{"compound": "Ta2W2MoS10", "space_group": "Cm", "system": "nanosheet, 1-layer-thick film", "method": "optB88-vdW", "remark": "doubtful: it includes the strain energy of another functional's geometry", "heat of formation [eV per atom]": -1.1}
{"compound": "Ti3N", "space_group": "R-3c", "method": "PET-MAD-S 1.6 (machine-learned potential)", "heat of formation [eV per atom]": -1.1}
{"compound": "ZnN6", "space_group": "C2", "system": "C incorporated on the N sublattice (site 6 of 8), doped with 8.33% carbon", "method": "PBEsol+SOC", "net spin magnetic moment per cell [μ_B]": 1, "largest on-site spin moment [μ_B]": 0.433, "largest single-atom μ_orb (magnitude) [μ_B]": 0.001}
{"compound": "AlB3N2P2", "space_group": "Cm", "method": "rev-vdW-DF2", "mean atomic volume [Å^3/atom]": 12}
{"compound": "Nb6IrNi", "space_group": "Pm-3", "system": "Au incorporated on the Ir sublattice, substituted fraction x = 1/4", "method": "OFR2", "remark": "doubtful: it includes the strain energy of another functional's geometry", "ΔE_sub [eV]": 1.4}
{"compound": "HfTiNi2Cu2Ga2", "space_group": "P-4m2", "system": "neutral Hf-on-Cu antisite, 32-atom cell", "method": "DFT (PBEsol)", "N(E) within ~0.4 eV of EF [states/eV per atom]": 0.445}
{"compound": "Nb12PtSn3", "space_group": "Pmmm", "system": "neutral Nb vacancy (site 5 of 5), 32-atom cell, from the pure elements", "method": "PET-OMAD-S (machine-learned potential)", "defect formation enthalpy ΔHf [eV]": 2.1}
{"compound": "Cs2BaCd2O4", "space_group": "C2/m", "method": "rVV10", "electron band mass [mₑ]": 0.36}
{"compound": "(010) Ba2CN2I2 surface", "space_group": "C2/m", "system": "11.9 Å thin film", "method": "DFT (PBEsol)", "E_surf [J/m2]": 0.3}
{"compound": "Pd3In", "space_group": "P63/mmc", "system": "neutral In on the Pd site, palladium-rich, 24 atoms/cell", "method": "r2SCAN meta-GGA", "remark": "doubtful", "defect formation enthalpy ΔHf [eV]": 1.0}
{"compound": "Sr4Au2N", "space_group": "I4/mmm", "system": "(100) surface, 12.6 Å film", "method": "HISS", "computed band-gap energy [eV]": 0.0}
{"compound": "(001) Ti2GeO6 surface", "space_group": "P42/mnm", "system": "13.2 Å thin film", "method": "SevenNet-0+D3(BJ) (machine-learned potential)", "E_surf [J/m2]": 1.9}